Simulation summary

[r²SCAN-L] C5N4 (R3c), at 0.5 GPa: computed band gap = 6.0 eV
[TASK] monoclinic Ge2 S3 Se1 Sn2 (Cm), +2% biaxial (001) strain at constant perpendicular cell length: computed band gap = 0.5 eV